Simulation summary

Q: What does DFT-r2SCAN give for the (001) surface of Ca2In2O5 (space group Pnma)?
A: The ionization energy is 5.6 eV.

Task: estimate the DFT-r2SCAN result for hexagonal Ba3 Cl1 F12 I1 Sr4 (space group P-6, No. 174).
Answer: cell volume per atom 18 Å3/atom

Task: estimate the r²SCAN+rVV10 result for orthorhombic Co2 Se3 (space group Pbcn, No. 60).
Answer: B0 127 GPa

Q: What does r²SCAN+U give for CoVO4 (space group P-1)?
A: The cell volume per atom is 9 Å3/atom.

Q: What does DFT-r2SCAN give for orthorhombic Be1 Mg3 S4 (space group Pmn2_1, No. 31)?
A: The self-trapped hole (STH) binding energy is 0.13 eV and the depth of the in-gap state of the self-trapped hole is 0.96 eV.

Q: What does DFT-r2SCAN give for tetragonal N2 Ru1 Zn1 (space group I-42d, No. 122)?
A: The B0 is 187 GPa.

Q: What does the study of doping limits (r²SCAN, against HSE06's band edges) give for Ba2Cu2(SO4)Se2 (space group C2)?
A: The p-type Fermi-level pinning energy above the valence-band maximum is 0.07 eV and the n-type dopability limit below the conduction-band minimum (CBM) is 1.84 eV.

Task: estimate the DFT-r2SCAN result for trigonal Al2 Ge2 Y1 (space group P-3m1, No. 164).
Answer: computed bandgap energy 0.0 eV